| compound | system | functional | remark | result |
|---|---|---|---|---|
| reaction Rh(EtCp)(chd)* → Rh(cyclo[C(CHCH3)CHCHCHCH])(chd)* + H* on Rh(111) precovered with 7.6 O per nm² | 1.57 nm² cell, chd: 1,3-cyclohexadiene | harmonic transition-state theory on rev-vdW-DF2 | this method missed its lab check on clean surfaces' barriers; the layer rearranges into a lower form than its reference; includes a transfer of charge that depends on the cell, and is probably overstated; the layer has a lower arrangement that the search missed; the barrier may be too high, as the path starts above the reactants' lowest state; counts from the reactant's rearranged layer; the top may be too high, as its layer is in a higher form than the reactant's; the search may have missed a lower arrangement of the layer; may be too fast, as any rise to the separated fragments isn't counted | log₁₀ of the forward rate constant k$_{f}$ (s⁻¹) at 200 °C 6.4; log₁₀ of the forward rate constant k$_{f}$ (s⁻¹) at 300 °C 7.3; log₁₀ of the forward rate constant k$_{f}$ (s⁻¹) at 400 °C 8.0 |
| elementary step NbBr$_{5}$* → NbBr$_{4}$* + Br* on the Br-precovered (6.5 per nm²) Si-terminated NbSi$_{2}$(10$\bar{1}$2) surface | in-plane cell area 1.53 nm² | harmonic transition-state theory on rev-vdW-DF2 | this method missed its lab check on clean surfaces' barriers; the surface itself rearranges; the barrier may be far too high, as the top wasn't joined to the reactant; no saddle, as the path falls straight to the products; may be too fast, as any rise to the separated fragments isn't counted | log₁₀ of the forward rate constant k$_{f}$ (s⁻¹) at 200 °C 7.4; log₁₀ of the forward rate constant k$_{f}$ (s⁻¹) at 300 °C 8.4; log₁₀ of the forward rate constant k$_{f}$ (s⁻¹) at 400 °C 9.0 |
| conversion of the ring species cyclo[CH$_{2}$CH$_{2}$CH$_{2}$CH$_{2}$CH$_{2}$]* to cyclo[CH$_{2}$CH$_{2}$CH$_{2}$CH$_{2}$CH]* with release of H* onto Co/Si-terminated CoSi$_{2}$(110) | - | harmonic transition-state theory on optB88-vdW//rev-vdW-DF2 | the same calculation in rev-vdW-DF2 missed its lab check on barriers | log₁₀ of the forward rate constant k$_{f}$ (s⁻¹) at 200 °C 2.1; log₁₀ of the forward rate constant k$_{f}$ (s⁻¹) at 300 °C 3.9; log₁₀ of the forward rate constant k$_{f}$ (s⁻¹) at 400 °C 5.1; log10 of the site-normalized backward rate constant in s⁻¹ at unit coverages, 300 °C 5.4; log10 of the reactive sticking coefficient at 300 °C -7.0 |
| CH$_{3}$CH(CH$_{3}$)OH* → CH$_{3}$CH(CH$_{2}$)OH* + H* on Ru(0001) with 1.9 chd per nm² | 1.59 nm² cell, chd: 1,3-cyclohexadiene | harmonic transition-state theory on rev-vdW-DF2 | this method missed its lab check on clean surfaces' barriers; may be too fast, as any rise to the separated fragments isn't counted | log₁₀ of the forward rate constant k$_{f}$ (s⁻¹) at 200 °C 5.5; log₁₀ of the forward rate constant k$_{f}$ (s⁻¹) at 300 °C 6.6; log₁₀ of the forward rate constant k$_{f}$ (s⁻¹) at 400 °C 7.5 |
| surface step Ir(chd)* → Ir(cyclo[CH$_{2}$CHCHCHCHCH])* + H* on the Ir(100) surface | chd: 1,3-cyclohexadiene | harmonic transition-state theory on r²SCAN+rVV10//rev-vdW-DF2 | the same calculation in rev-vdW-DF2 missed its lab check on barriers | log₁₀ of the forward rate constant k$_{f}$ (s⁻¹) at 200 °C 9.7; log₁₀ of the forward rate constant k$_{f}$ (s⁻¹) at 300 °C 10.0; log₁₀ of the forward rate constant k$_{f}$ (s⁻¹) at 400 °C 10.2; log10 of the site-normalized backward rate constant in s⁻¹ at unit coverages, 300 °C 4.6 |
| the reaction MoOF4* → MoF4* + O* on Mo(110) precovered with 10.7 O per nm² | 1.12 nm² cell | harmonic transition-state theory on rev-vdW-DF2 | this method missed its lab check on clean surfaces' barriers; the layer rearranges into a higher form than its reference, and a lower one may exist; an adsorbed state may be short-lived; the layer has a lower arrangement that the search missed; may be too fast, as any rise to the separated fragments isn't counted | log₁₀ of the forward rate constant k$_{f}$ (s⁻¹) at 200 °C 3.8; log₁₀ of the forward rate constant k$_{f}$ (s⁻¹) at 300 °C 5.3; log₁₀ of the forward rate constant k$_{f}$ (s⁻¹) at 400 °C 6.4 |
| the reaction AlHBr2* → AlHBr* + Br* on Al-terminated D023-ZrAl3(110) | - | harmonic transition-state theory on rev-vdW-DF2 | this method missed its lab check on barriers | log₁₀ of the forward rate constant k$_{f}$ (s⁻¹) at 200 °C 10.0; log₁₀ of the forward rate constant k$_{f}$ (s⁻¹) at 300 °C 10.4; log₁₀ of the forward rate constant k$_{f}$ (s⁻¹) at 400 °C 10.8; log10 of the site-normalized backward rate constant in s⁻¹ at unit coverages, 300 °C 11.4; log10 of the reactive sticking coefficient at 300 °C 0.0 |
| reaction RuCp2* → Ru(cyclo[CCHCHCHCH])(Cp)* + H* on Al-terminated RuAl(100) precovered with 6.2 CH3 per nm² | in-plane cell area 1.61 nm² | harmonic transition-state theory on r²SCAN+rVV10//rev-vdW-DF2 | the same calculation in rev-vdW-DF2 missed its lab check on clean surfaces' barriers; may be too fast, as any rise to the separated fragments isn't counted | log₁₀ of the forward rate constant k$_{f}$ (s⁻¹) at 200 °C -2.0; log₁₀ of the forward rate constant k$_{f}$ (s⁻¹) at 300 °C 0.6; log₁₀ of the forward rate constant k$_{f}$ (s⁻¹) at 400 °C 2.4; log10 of the probability of reaction per impinging gas molecule at 300 °C, provided the layer does not block it -9.4 |
| decomposition CHCHC* → CHC* + CH* on MoSi$_{2}$(110) (tetragonal, Mo/Si-terminated) | - | harmonic transition-state theory on optB88-vdW//rev-vdW-DF2 | the same calculation in rev-vdW-DF2 missed its lab check on barriers | log₁₀ of the forward rate constant k$_{f}$ (s⁻¹) at 200 °C -7.3; log₁₀ of the forward rate constant k$_{f}$ (s⁻¹) at 300 °C -3.6; log₁₀ of the forward rate constant k$_{f}$ (s⁻¹) at 400 °C -1.0; log10 of the site-normalized backward rate constant in s⁻¹ at unit coverages, 300 °C -2.3 |
| reaction HfHCpN* → HfCpN* + H* on Hf/N-terminated HfN(100) | - | harmonic transition-state theory on optB88-vdW//rev-vdW-DF2 | the same calculation in rev-vdW-DF2 missed its lab check on barriers | log₁₀ of the forward rate constant k$_{f}$ (s⁻¹) at 200 °C 0.2; log₁₀ of the forward rate constant k$_{f}$ (s⁻¹) at 300 °C 2.5; log₁₀ of the forward rate constant k$_{f}$ (s⁻¹) at 400 °C 4.1; log10 of the site-normalized backward rate constant in s⁻¹ at unit coverages, 300 °C 8.9 |
| CHNH* dissociation to CH* + NH* on NiAl(100)-Al | - | harmonic transition-state theory on optB88-vdW//rev-vdW-DF2 | the same calculation in rev-vdW-DF2 missed its lab check on barriers | log₁₀ of the forward rate constant k$_{f}$ (s⁻¹) at 200 °C 3.3; log₁₀ of the forward rate constant k$_{f}$ (s⁻¹) at 300 °C 5.1; log₁₀ of the forward rate constant k$_{f}$ (s⁻¹) at 400 °C 6.4; log10 of the site-normalized backward rate constant in s⁻¹ at unit coverages, 300 °C 2.0 |
| reaction Sc(cyclo[C(CH2)CHCHCHCH])(MeCp)2* → Sc(MeCp)2* + cyclo[C(CH2)CHCHCHCH]* on Sc/Si-terminated ScSi(010) (axes c < a < b) | - | harmonic transition-state theory on RPBE//rev-vdW-DF2 | an adsorbate's ring lies on the surface, and has nearly left its metal | log₁₀ of the forward rate constant k$_{f}$ (s⁻¹) at 200 °C 9.3; log₁₀ of the forward rate constant k$_{f}$ (s⁻¹) at 300 °C 10.1; log₁₀ of the forward rate constant k$_{f}$ (s⁻¹) at 400 °C 10.6 |
| reaction Ni(tmeda)(C2H5)Cl* → Ni(tmeda)(C2H4)Cl* + H* on Al-terminated Ni2Al3(10-11) | tmeda: tetramethylethylenediamine | harmonic transition-state theory on rev-vdW-DF2 | this method missed its lab check on barriers; a bond is so stretched that an adsorbate may be little more than its pieces; a pose with a barely broken bond is lower; further bonds break past the saddle | log₁₀ of the forward rate constant k$_{f}$ (s⁻¹) at 200 °C -1.2; log₁₀ of the forward rate constant k$_{f}$ (s⁻¹) at 300 °C 1.3; log₁₀ of the forward rate constant k$_{f}$ (s⁻¹) at 400 °C 3.0 |
| reaction Ni(CH2CHCH2)(Cp)* → Ni(CH2CHCH)(Cp)* + H* on Ni/Si-terminated NiSi(111) precovered with 2.6 N(CH3)2 per nm² | in-plane cell area 1.16 nm² | harmonic transition-state theory on RPBE//rev-vdW-DF2 | the layer rearranges into a higher form than its reference, and a lower one may exist; the barrier may be too low, as DFT didn't follow the whole path; may be too fast, as any rise to the separated fragments isn't counted; the reactant is unbound in this method, so this means little | log₁₀ of the forward rate constant k$_{f}$ (s⁻¹) at 200 °C 3.2; log₁₀ of the forward rate constant k$_{f}$ (s⁻¹) at 300 °C 4.9; log₁₀ of the forward rate constant k$_{f}$ (s⁻¹) at 400 °C 6.2 |
| the reaction cyclo[C(CH3)(SiI)CHCHCHCH]* → cyclo[C(CH3)(Si)CHCHCHCH]* + I* on Si-terminated ZrSi2(021) (axes c < a < b) | - | harmonic transition-state theory on optB88-vdW//rev-vdW-DF2 | the same calculation in rev-vdW-DF2 missed its lab check on barriers | log₁₀ of the forward rate constant k$_{f}$ (s⁻¹) at 200 °C 12.4; log₁₀ of the forward rate constant k$_{f}$ (s⁻¹) at 300 °C 12.8; log₁₀ of the forward rate constant k$_{f}$ (s⁻¹) at 400 °C 13.1; log10 of the site-normalized backward rate constant in s⁻¹ at unit coverages, 300 °C 2.4 |
| reaction Cu(hfac)(cod)* → Cu(cod)* + hfac* on Al-terminated θ-CuAl2(001) precovered with 3.8 C2H5 per nm² | 1.83 nm² cell, cod: 1,5-cyclooctadiene, hfac: hexafluoroacetylacetonate | harmonic transition-state theory on optB88-vdW//rev-vdW-DF2 | the same calculation in rev-vdW-DF2 missed its lab check on clean surfaces' barriers; the layer rearranges into a higher form than its reference, and a lower one may exist; an adsorbed state may be short-lived; it may split as it lands; may be too fast, as any rise to the separated fragments isn't counted | log₁₀ of the forward rate constant k$_{f}$ (s⁻¹) at 200 °C 11.3; log₁₀ of the forward rate constant k$_{f}$ (s⁻¹) at 300 °C 11.6; log₁₀ of the forward rate constant k$_{f}$ (s⁻¹) at 400 °C 11.8 |
| CH$_{3}$C(O)CHCHCHCH* dissociation to CH$_{2}$C(O)CHCHCHCH* + H* at the (111) surface of platinum | - | harmonic transition-state theory on r²SCAN+rVV10//rev-vdW-DF2 | the same calculation in rev-vdW-DF2 missed its lab check on barriers | log₁₀ of the forward rate constant k$_{f}$ (s⁻¹) at 200 °C 4.8; log₁₀ of the forward rate constant k$_{f}$ (s⁻¹) at 300 °C 6.1; log₁₀ of the forward rate constant k$_{f}$ (s⁻¹) at 400 °C 7.0; log10 of the site-normalized backward rate constant in s⁻¹ at unit coverages, 300 °C 4.1 |
| reaction CoCp2* → Co(cyclo[CCHCHCHCH])(Cp)* + H* on Co/Si-terminated CoSi(100) precovered with 14.1 Si per nm² | in-plane cell area 1.56 nm² | harmonic transition-state theory on r²SCAN+rVV10//rev-vdW-DF2 | the same calculation in rev-vdW-DF2 missed its lab check on clean surfaces' barriers; the slab's lower magnetic state isn't used; may be too fast, as any rise to the separated fragments isn't counted | log₁₀ of the forward rate constant k$_{f}$ (s⁻¹) at 200 °C 6.0; log₁₀ of the forward rate constant k$_{f}$ (s⁻¹) at 300 °C 7.2; log₁₀ of the forward rate constant k$_{f}$ (s⁻¹) at 400 °C 8.0; log10 of the reactive sticking coefficient at 300 °C -2.5 |
| C$_{2}$H$_{4}$* → CH$_{2}$CH* + H* on Si-terminated HfSi(210) (b < c < a) | - | harmonic transition-state theory on rev-vdW-DF2 | this method missed its lab check on barriers | log₁₀ of the forward rate constant k$_{f}$ (s⁻¹) at 200 °C 5.9; log₁₀ of the forward rate constant k$_{f}$ (s⁻¹) at 300 °C 6.9; log₁₀ of the forward rate constant k$_{f}$ (s⁻¹) at 400 °C 7.6; log10 of the site-normalized backward rate constant in s⁻¹ at unit coverages, 300 °C 5.8; log10 of the reactive sticking coefficient at 300 °C -1.7 |